tetragonal Au4 Cu4 Ge1 [#139], indium on the gold site, 1 in 12
functional: r²SCAN
remark: doubtful
substitution energy: -0.03 eV

MgCuSb [Pnma], Bi substituting for Sb, 1 in 16
functional: PET-OMat-S (machine-learned potential)
substitution energy: 0.59 eV

orthorhombic Cd1 S3 Se1 Zn3 [#28], copper on the cadmium site, 1 in 4
functional: r²SCAN+D3(BJ)+SOC
remark: doubtful: it includes the strain energy of another functional's geometry
substitution energy: 1.51 eV

rhombohedral Cl6 K1 La1 Na2 [#146], lithium on the sodium site (site 1 of 2), 1 in 6
functional: r²SCAN+D3(BJ)
remark: doubtful: it includes the strain energy of another functional's geometry
substitution energy: 0.15 eV

InAl3P3As [P1], Ge substituting for Al (site 2 of 3), 1 in 12
functional: r²SCAN
substitution energy: 2.34 eV

B20 NiSi [#198], beryllium on the nickel site, 1 in 16
functional: PET-OMat-S (machine-learned potential)
substitution energy: 1.97 eV

orthorhombic BaTiO3, arsenic on the oxygen site (next to 2 Ti), 1 in 24
functional: MACE-MPA-0 (machine-learned potential)
substitution energy: 7.94 eV

rhombohedral Ni4 Ti3 [#148], lead on the titanium site, 1 in 12
functional: GGA-PBEsol
remark: doubtful: the cells may differ in a second way, such as a distortion that only some of them made, so their differences needn't come from the stated change
substitution energy: 1.18 eV